Task: estimate the r²SCAN result for monoclinic Bi₂Ni₃S₂ in C2/m, no. 12.
Answer: current spin polarisation (positive for majority spin) 0.0 %, minimum plasma energy ħω_p over all directions 3.11 eV, ω_p (maximum over directions) 4.15 eV, ρλ product 21.8 10⁻¹⁶ Ω m², minimum ρλ over the transport axes 17.2 10⁻¹⁶ Ω m² and highest ρλ among the transport axes 32.4 10⁻¹⁶ Ω m²

Q: What does HSE give for monoclinic Ti₁₆Nd₉Li₅O₄₈ in Pm, no. 6 (remark: 4f levels left out)?
A: The computed electronic band gap is 4.33 eV.

Q: What does GGA-PBE give for tetragonal Cu₂Ru₃Ti₄ in I4/mmm, no. 139?
A: The current spin polarisation (positive for majority spin) is 0.0 % and the ω_p,mid/ω_p,min is 1.9.

Task: estimate the r2SCAN, for the best-conducting or the mean polarisation result for LiMg2Au in F-43m.
Answer: energy ħω_pl of the lowest plasma resonance (highest-conductivity or mean polarisation) 8.94 eV

Q: What does HSE give for orthorhombic AlTlF₄ in Cmcm, no. 63?
A: The ε_s is 9.8.

Q: What does r2SCAN+rVV10 give for cubic Rb₂SCl₆ in Fm3̄m, no. 225?
A: The E_form is -1.28 eV/atom.

Task: estimate the HSE06+D3 result for ThGeTe4 in Cmc21.
Answer: magnetic moment 0.00 μ_B/atom

Task: estimate the rev-vdW-DF2 result for SrPbSnI6 in R3m.
Answer: cell volume per atom 42.5 Å³ per atom